Simulation summary

We ran LAK on r2SCAN geometries on an O atom (bonded to 1 In and 3 Zn; 2.77 Å from the defect) at an O vacancy holding one H (charge -1; as H on metal; the missing O was bonded to 1 In, 1 Ga and 1 Zn; nearest metals Zn at 1.8 Å, In at 2.4 Å, Ga at 2.8 Å, In at 2.9 Å and Zn at 3.0 Å) in amorphous InGaZnO4 of low density (5.53 g/cm³) (remark: such values missed their lab check; a learned potential made the glass; metals trap two of the electrons, and in HSE06 such forms are almost never as stable as charge +1; includes a lasting rearrangement of the glass) and found that its nuclear quadrupole coupling constant C_Q of ¹⁷O is 1.63 MHz.